Calculated properties

Compound  Symmetry  Theory  Volume per atom [Å3/atom]
monoclinic GaIn₂N₄Y  Pm  SevenNet-0 (machine-learned potential)  15.5